{"compound": "tetragonal YHfCu4", "space_group": "#123", "method": "SG4", "remark": "doubtful: it includes the strain energy of another functional's geometry", "formation energy per atom [eV per atom]": -0.1}